First-principles data

Within RPBE, Cl migration in bulk Cu (remark: the same calculation in r2SCAN missed its lab check) is found to have a vacancy-mediated migration barrier of substitutional Cl on Cu sites, as an Cl–vacancy pair of 1.01 eV.